Calculated properties

PBEsol+DMFT predicts that Rb2VCl5Br in I4mm, tetragonal has a largest lasting moment of a d shell in the paramagnet of 1.079 μB and a largest instantaneous moment of a d shell of 1.677 μB.